First-principles data

| Crystal | Case | Functional | Result |
|---|---|---|---|
| the second intermediate in the aqueous cleavage of the Si-N bond of SiF3-NHBH2 (a cluster model of SiBN) by HF2⁻ | 3 further explicit waters, etchant at 1 mol/L, associative path; at this point: adduct | B3LYP-D4/C-PCM | Si-N bond distance (bond to the leaving group) 1.984 Å |
| the third intermediate in the aqueous cleavage of the Si-N bond of SiF3-NHSiH3 (a cluster model of silicon nitride) by water | 2 further explicit waters, in pure water, associative path; at this point: adduct | B3LYP-D4/C-PCM | Si-N bond distance (bond to the leaving group) 1.717 Å; length of the new Si-O bond 1.700 Å; angle between the newly formed bond and the leaving-group bond 124 degrees |
| transition state 1 of the aqueous Si(NH$_2$)$_3$-NH$_2$ + H$_3$PO$_4$ reaction (Si-N cleavage, silicon nitride cluster model) | no further explicit waters, etchant at 1 mol/L, associative path; at this point: Si-O forms and H transfer | B3LYP-D4/C-PCM | Si-N bond distance (bond to the leaving group) 1.890 Å; magnitude of the imaginary wavenumber 72 cm⁻¹; length of the forming Si–O bond 2.622 Å; forming bond–leaving group bond angle 169 degrees |
| second transition state in the aqueous cleavage of the Si-N bond of Si(OSiH3)(NH2)2-NHSiH3 (a cluster model of silicon oxynitride) by water (helped by NH3) | 3 further explicit waters, etchant at 1 mol/L, associative path; at this point: H transfer | B3LYP-D4/C-PCM | Si-N bond distance (bond to the leaving group) 1.747 Å; magnitude of the imaginary wavenumber 786 cm⁻¹ |
| fourth transition state for breaking the Si-N bond of SiF$_3$-NHSi(NH$_2$)$_3$ by OH⁻ in water, with SiF$_3$-NHSi(NH$_2$)$_3$ as a cluster model of silicon nitride | 3 further explicit waters, etchant at 1 mol/L, associative path; at this point: Si-N breaks | B3LYP-D4/C-PCM | Si-N bond distance (bond to the leaving group) 2.302 Å; magnitude of the imaginary wavenumber 160 cm⁻¹ |
| the third transition state in the aqueous cleavage of the Si-N bond of SiF3-NHCH3 (a cluster model of SiCN) by F⁻ | 3 further explicit waters, etchant at 1 mol/L, associative path; at this point: 3 H transfers | B3LYP-D4/C-PCM | Si-N bond distance (bond to the leaving group) 1.851 Å; magnitude of the imaginary wavenumber 826 cm⁻¹ |